{"formula": "Rb2ScO6Cl", "sg": "Fm-3m", "xc": "MACE-MPA-0 (machine-learned potential)", "V/N [Å³ per atom]": 12.8}
{"formula": "tetragonal LaCu3Si", "sg": "P4mm", "xc": "DFT-r2SCAN", "ΔEf [eV/atom]": -0.35}
{"formula": "monoclinic ordered Ta5Si0.5Ge0.5", "sg": "C2/m", "xc": "DFT-r2SCAN", "speed of sound (shear waves, polycrystal) [km/s]": 2.067, "θD^el [K]": 267.5}
{"formula": "rhombohedral Ag5Sn", "sg": "R32", "xc": "DFT-HSE06", "remark": "without LO-TO splitting", "maximum zone-center phonon frequency (no LO-TO splitting) [cm^-1]": 152}